Simulation summary

Q: What does ωB97X-D3(BJ) give for Cl + Ti(CH$_{3}$)Cl$_{3}$ → HCl + Ti(CH$_{2}$)Cl$_{3}$ (abstraction, gas phase)?
A: The Hirshfeld charge on the Ti in the first product is 0.43 e, the Cl-H distance (new bond in the second product) is 1.28 Å, the Cl-H Mayer bond order (new bond in the second product) is 0.99 and the Hirshfeld charge on the Cl in the second product is -0.13 e.